First-principles data

ordered Cd0.75Hg0.25S0.75Te0.25 (Pmm2) was studied in r²SCAN, where its conduction-band effective mass equals 0.08 m₀.

Within DFT-LDA, Li4OCl2 (I4/mmm) is found to have a conduction-band effective mass of 0.56 m₀.

ordered Sr0.5Ca0.5SnO3 (Imm2) was studied in r2SCAN+D3(BJ), where its conduction-band effective mass equals 0.36 m₀.

As2OSe2 (C2/m) was studied in r2SCAN+D3(BJ), where its conduction-band effective mass equals 0.40 m₀.

Within GGA-PBEsol, chalcopyrite ZnSiSb2 is found to have a conduction-band effective mass of 0.15 m₀.

zirconium orthogermanate (Pmn21) was studied in GGA-PBEsol, where its conduction-band effective mass equals 0.39 m₀.

Within EV93, RbClF (I4/mmm) is found to have a conduction-band effective mass of 2.18 m₀.

SrCuYSe3 (P21/m) was studied in GGA-PBEsol, where its conduction-band effective mass equals 0.45 m₀.